Computed values

[PET-OMat-S (machine-learned potential)] IrNi2MgB (P4/mmm): formation energy = -0.3 eV/atom
[MACE-MPA-0 (machine-learned potential)] AlSc3O6 (R3): formation energy = -3.5 eV/atom
[r2SCAN] YZrZnCd (I4/mmm): formation energy = -0.2 eV/atom
[vdW-DF3-opt2] Zn3Si2GeP6 (C2): formation energy = -0.3 eV/atom
[HSE06] NiAg4Cu2 (I4/mmm): formation energy = 0.2 eV/atom
[HSE06] Sc2TiRh3 (Cmmm): formation energy = -1.1 eV/atom
[r2SCAN] Rb5AgSOTe (P4mm): formation energy = -1.1 eV/atom
[PBEsol] MgCdSSe (P63mc): formation energy = -1.0 eV/atom
[PET-OMAD-S (machine-learned potential)] ScInW2N6 (Pm): formation energy = -0.6 eV/atom
[SCAN] Al3Y2GaN6 (P-6m2) (remark: doubtful: it includes the strain energy of another functional's geometry): formation energy = -1.1 eV/atom
[PBEsol+SOC] rock salt germanium monoselenide (Fm-3m): formation energy = -0.3 eV/atom; vs expt.: GeSe (Pnma): formation enthalpy -50.3 kJ/mol (298.15 K)
[PBEsol] SnMoS2Se2 (P-6m2) (remark: doubtful: it includes the strain energy of another functional's geometry): formation energy = -0.4 eV/atom